Computed values

bare diamond(001) surface, 2×1 reconstructed, neutral P atom on C's site, surface supercell of 1.01 nm² | r2SCAN+rVV10 (remark: a carrier lies partly on the slab's underside; the reference's carrier lies at the surface, so it depends on that one's depth) | Bader charge of the P atom (in the third atomic layer (between the dimer rows)): 3.05 e | Bader charge of the P atom (in the fourth atomic layer (between the dimer rows)): 3.05 e | q(P) from Bader partitioning, layer 6: 3.22 e